First-principles data

| Crystal | Space group | Method | Surface energy γ [J/m2] |
|---|---|---|---|
| tetragonal AsTa(107) surface | No. 109 | r²SCAN | 2.15 |
| tetragonal CaPt4Si2(221) surface | No. 136 | r²SCAN | 1.39 |
| hexagonal Cu9Mg2Sr(0001) surface | No. 194 | r²SCAN | 1.27 |
| hexagonal Pu2Sn(10-10) surface | No. 194 | r²SCAN | 0.99 |